Calculated properties

Compound & Space group & Functional & N(E$_{F}$) [per eV per atom] \\
\hline
MoRhSi & #62 & DFT-r2SCAN & 0.25 \\
ZrTaSi$_{2}$As$_{2}$ & #99 & DFT-r2SCAN & 0.25 \\
Zr$_{9}$Mo$_{4}$Ni & #194 & DFT-r2SCAN & 0.91 \\
Ca$_{3}$Pd$_{4}$Si$_{4}$ & #71 & DFT-r2SCAN & 0.40 \\
PuNi$_{2}$GeH & #63 & DFT-r2SCAN & 0.56 \\
YPd4Zn2Al & R-3m & DFT-r2SCAN & 0.39 \\
V2RhC & R3m & DFT-r2SCAN & 0.66 \\
Tl$_{2}$AgCuBr$_{6}$ & #14 & r²SCAN+U+rVV10 & 0.21 \\
LaMg$_{11}$In & #12 & DFT-r2SCAN & 0.37 \\
La$_{2}$Au$_{3}$ZnAl$_{4}$ & #115 & DFT-r2SCAN & 0.45 \\
Ba2CuAuP2 & P-6m2 & r²SCAN+rVV10 & 0.13 \\
LaYNi2 & Amm2 & DFT-r2SCAN & 0.69 \\
UAu2Al & Pnma & DFT-r2SCAN & 0.66 \\
V$_{2}$Ru$_{5}$Rh & #139 & DFT-r2SCAN & 1.01 \\
HfRh$_{4}$Zn$_{2}$Ge & #123 & DFT-r2SCAN & 0.20 \\
Mn$_{3}$Fe$_{5}$ & #65 & DFT-r2SCAN & 0.63 \\
Y$_{5}$Pd$_{2}$In$_{4}$ & #55 & DFT-r2SCAN & 0.59 \\
Zr$_{4}$AuAs & #124 & DFT-r2SCAN & 0.69 \\
YRh$_{3}$Si$_{2}$ & #191 & DFT-r2SCAN & 0.25 \\
Nb$_{6}$NiIr & #200 & DFT-r2SCAN & 0.72 \\
ScVP & #129 & DFT-r2SCAN & 0.50 \\
La$_{3}$Pd$_{7}$Ga$_{2}$ & #139 & DFT-r2SCAN & 0.43 \\
SrLa4Sb5 & Immm & r²SCAN+rVV10 & 0.50 \\
CaGa$_{2}$Al$_{4}$ & #65 & DFT-r2SCAN & 0.39 \\